Simulation summary

crystal & space group & system & method & remark & result & measured \\
\hline
alpha-Si3N4 & P31c & Re on Si's site, on the 6c site with 4 N neighbours at a mean 1.74 Å & r²SCAN with HSE06 band edges & spin-orbit coupling matters here, and is left out; less sure for a partly filled d or f shell; an unsure finite-size correction; the host's gap may be too narrow & transition level above valence band (-1/-3) 5.30 eV; transition level below conduction band (-1/-3) 0.83 eV & - \\
monoclinic HfO2 & P21/c & N on O's site next to interstitial Li, in its lowest form at each charge & HSE06 hybrid DFT & the pair may not be bound; not checked against measurements & transition level above valence band (+3/+2) 1.40 eV; pressure coefficient of the transition level's height above the valence band (+3/+2) -2 meV/GPa; pressure coefficient of the transition level's depth below the conduction band (+3/+2) 2 meV/GPa & - \\
Pt_i (intralayer) in free-standing monolayer 2H-WSe$_{2}$ & - & - & dielectric-dependent range-separated hybrid r²SCAN & the same atoms are lower as another defect; such values missed their lab check & transition level above valence band (+1/0) 0.46 eV; transition level below conduction band (+1/0) 2.11 eV; transition level relative to the vacuum level (+1/0) -5.30 eV; transition level above valence band (0/-1) 1.99 eV; transition level below conduction band (0/-1) 0.59 eV; transition level relative to the vacuum level (0/-1) -3.78 eV & - \\
2H-tungsten(IV) sulfide & - & substitutional Cr on the W site & G0W0@r²SCAN + r²SCAN+rVV10 relaxation energies & less sure for a partly filled d or f shell; not converged with the cell's size; not checked against measurements & transition level above valence band (0/-1) 1.28 eV & - \\
3C-carborundum & - & substitutional S on the C site & HSE06 hybrid DFT & a less sure level; may be too deep & transition level above valence band (+2/+1) 1.91 eV; transition level below conduction band (+2/+1) 0.32 eV; transition level above valence band (+1/0) 2.21 eV; transition level below conduction band (+1/0) 0.02 eV & SiC (4H, P63mc): defect level below the conduction band 275 meV (for S, donor, shallower level, assigned to hexagonal site, Hall effect), defect level below the conduction band 410 meV (for S, donor, cubic site (assignment uncertain), Hall effect) \\
a vacancy of Sn in free-standing monolayer 1T-SnS2 & - & - & rev-vdW-DF2 & the same atoms are lower as another defect; such values missed their lab check & transition level above valence band (0/-1) 1.79 eV; transition level below conduction band (0/-1) -0.30 eV; transition level relative to the vacuum level (0/-1) -5.16 eV; transition level above valence band (+2/0) 0.16 eV; transition level below conduction band (+2/0) 1.32 eV; transition level relative to the vacuum level (+2/0) -6.78 eV & - \\
beta-moly disilicide & P6$_{2}$22 & Ta at an interstitial site & HSE06 hybrid DFT & an unsure finite-size correction; a lower state may be missing; the guest may have taken a host atom's site; spin-orbit coupling matters here, and is left out; less sure for a partly filled d or f shell; this method missed its lab check & transition level above valence band (+1/-1) 0.25 eV; transition level below conduction band (+1/-1) 0.28 eV & - \\
AlN (aluminium nitride) & - & Ta at an interstitial site & HSE06 hybrid DFT & a lower state may be missing; the guest may have taken a host atom's site; spin-orbit coupling matters here, and is left out; less sure for a partly filled d or f shell; an unsure finite-size correction; the host's gap may be too narrow; this method missed its lab check & transition level above valence band (+5/+4) 1.46 eV; transition level below conduction band (+5/+4) 4.14 eV & - \\
InGaZnO$_{4}$ (indium gallium zinc oxide) & P2/m & substitutional Au on the Ga site, ordered cation arrangement, net magnetization 1 μB (q = +1), 0 μB (q = 0) & HSE06 hybrid DFT & - & transition level above valence band (+1/0) 0.69 eV; transition level below conduction band (+1/0) 2.33 eV & - \\
Si (elemental silicon) & - & Se on a lattice site, net magnetization 1 μB (q = +1), 0 μB (q = 0) & r2SCAN meta-GGA & this method missed its lab check & transition level above valence band (+1/0) 0.58 eV; transition level below conduction band (+1/0) 0.20 eV & Si (Fd-3m): defect level below the conduction band 306.63 meV (for Se, neutral substitutional donor, ground state 1s(A1), photothermal ionisation spectroscopy), defect level below the conduction band 300 meV (for Se, donor, thermal ionisation energy) \\
zincblende Ge$_{0.5}$Si$_{0.5}$ & - & substitutional Rh on the Si site & G0W0@r²SCAN + r²SCAN relaxation energies & less sure for a partly filled d or f shell; not converged with the cell's size; not checked against measurements & transition level above valence band (+1/0) 0.46 eV; transition level above valence band (0/-1) 0.97 eV & - \\
ferroelectric LiNbO3 & R3c & Zn on Nb's site & r²SCAN with HSE06 band edges & the host's gap is unsure; the carriers probably lie mostly on the host's atoms & transition level above valence band (+2/+1) 1.54 eV; transition level below conduction band (+2/+1) 3.49 eV; transition level above valence band (+1/-3) 1.72 eV; transition level below conduction band (+1/-3) 3.31 eV & - \\
CuAu-I Ga$_{0.5}$Al$_{0.5}$As & - & substitutional Ti on the Ga site, alloy with an ordered atomic arrangement & DD-RSH-CAM & less sure for a partly filled d or f shell; this method missed its lab check & transition level above valence band (+1/0) 0.32 eV; transition level below conduction band (+1/0) 1.71 eV; transition level above valence band (0/-1) 1.40 eV; transition level below conduction band (0/-1) 0.63 eV & - \\
sapphire (aluminum(III) oxide) & - & substitutional Rh on the Al site, net magnetization 1 μB (q = -1), 2 μB (q = -2) & DD-r²SCAN & - & transition level above valence band (-1/-2) 6.98 eV; transition level below conduction band (-1/-2) 3.17 eV & - \\
HfSiO$_{4}$ (hafnium(IV) silicate) & I4$_{1}$/amd & Hf monovacancy, net magnetization 1 μB (q = -1), 0 μB (q = -2) & HSE06 hybrid DFT & one charge is never the lowest (negative U) & transition level above valence band (-1/-2) 1.56 eV; transition level below conduction band (-1/-2) 5.68 eV & - \\
A-type lanthanum sesquioxide & - & Au at an interstitial site & G0W0@r²SCAN + r²SCAN relaxation energies & a lower state may be missing; spin-orbit coupling matters here, and is left out; less sure for a partly filled d or f shell; r2SCAN misplaces the host's 4f levels; the host's gap may be too narrow; not converged with the cell's size; not checked against measurements & transition level above valence band (+3/+1) 1.23 eV; transition level above valence band (+1/-1) 2.98 eV & - \\
Te substitutional at the S site of freestanding single-layer 1T-HfS$_{2}$ & - & - & r²SCAN+rVV10 & one charge is never the lowest in HSE06 (negative U); such values missed their lab check & transition level above valence band (+2/+1) -0.37 eV; transition level below conduction band (+2/+1) 2.00 eV; transition level relative to the vacuum level (+2/+1) -7.08 eV & - \\
an adatom of C on free-standing monolayer 2H-MoTe2 & - & - & r²SCAN+rVV10+SOC & the same atoms are lower as another defect; such values missed their lab check & transition level above valence band (0/-2) 1.58 eV; transition level below conduction band (0/-2) -0.55 eV; transition level relative to the vacuum level (0/-2) -3.36 eV & - \\
wurtzite GaN & P63mc & Co on Ga's site, net spin 4 μB at charge 0 and 3 μB at charge -1 & r2SCAN meta-GGA & this method missed its lab check & transition level above valence band (0/-1) 1.26 eV; transition level below conduction band (0/-1) 1.10 eV & - \\
ordered Hf$_{0.5}$Zr$_{0.5}$O$_{2}$ & P2$_{1}$ & substitutional La on the Zr site, alloy with an ordered atomic arrangement & DD-RSH-CAM & less sure for a partly filled d or f shell; the carriers may be the host's own; a charge may not be stable; this method missed its lab check & transition level above valence band (+1/0) 1.21 eV; transition level below conduction band (+1/0) 5.53 eV & - \\
excess Rh atom in a SiC:H dielectric with 42% H & - & ground-state site in each structural model, averaged over models & PBEsol on r²SCAN geometries & not checked against measurements; the glass is a bond-switching model; charge or spin leaves the guest in some cells; a charge between them is left out, as it didn't stay on the guest; inside a band & transition level above valence band (+3/+1) -0.67 eV & - \\
MgO & Fm-3m & Cu on Mg's site, in its lowest form at each charge & HSE06 hybrid DFT & not checked against measurements & transition level above valence band (0/-1) 3.80 eV; pressure coefficient of the transition level's height above the valence band (0/-1) 27 meV/GPa; pressure coefficient of the transition level's depth below the conduction band (0/-1) 37 meV/GPa & - \\
monoclinic zirconium(IV) oxide & P2$_{1}$/c & substitutional C on the O site, most stable geometry for each charge state & HSE06 hybrid DFT & its two charges lie on unlike sites or axes; not checked against measurements & transition level above valence band (+3/-2) 2.99 eV; pressure coefficient of the transition level's height above the valence band (+3/-2) 8 meV/GPa; pressure coefficient of the transition level's depth below the conduction band (+3/-2) -12 meV/GPa & - \\
Zr-for-Mo substitution in a freestanding 2H-phase MoS$_{2}$ monolayer & - & - & r²SCAN+rVV10+SOC & such values missed their lab check & transition level above valence band (+1/0) -0.23 eV; transition level below conduction band (+1/0) 1.96 eV; transition level relative to the vacuum level (+1/0) -6.35 eV; transition level above valence band (0/-1) 0.65 eV; transition level below conduction band (0/-1) 1.08 eV; transition level relative to the vacuum level (0/-1) -5.47 eV & - \\